| Compound | Symmetry | Theory | Remark | Formation energy [eV per atom] |
|---|---|---|---|---|
| intermetallic Zr8CuNiGa2 | P422, #89 | AM05 | doubtful: it includes the strain energy of another functional's geometry | -0.33 |
| Ag2Cu2Al | Imm2 | r2SCAN | - | 0.00 |
| La3Pt2Ge2 | Immm | HSE06 | - | -1.11 |
| IrSF | P3m1, #156 | rev-vdW-DF2 | - | -0.88 |
| TiWCu2Rh2 | Imm2 | r2SCAN+SOC | - | -0.01 |
| ordered Rb0.5K2Li0.5As | R-3m, #166 | MACE-MPA-0 (machine-learned potential) | - | -0.36 |
| intermetallic Cu6Sn | R-3m, #166 | r2SCAN | - | 0.06 |
| NaAgTlPO4 | I-4 | MACE-MPA-0 (machine-learned potential) | - | -1.73 |
| PbNb6O16 | Amm2 | HSE06 | doubtful: it includes the strain energy of another functional's geometry | -2.61 |
| iron nickel sulfide FeNi3S4 | P-43m, #215 | r2SCAN | doubtful: it includes the strain energy of another functional's geometry | -0.45 |
| LaY2RhPd2Sn3 | Amm2 | r2SCAN | - | -0.99 |
| intermetallic Rh2CuAl4 | I4/mmm, #139 | PET-OMat-S (machine-learned potential) | - | -0.41 |
| Au3PTe2S2 | Pc, #7 | MS-B86bl | doubtful: it includes the strain energy of another functional's geometry | 0.04 |
| Ca3ScNSb2 | Immm | revTPSS | doubtful: it includes the strain energy of another functional's geometry | -1.25 |
| SrB2Te4 | I422, #97 | PET-OMat-S (machine-learned potential) | - | -0.25 |
| La4InTe2S | I4/mmm, #139 | PBEsol | - | -1.41 |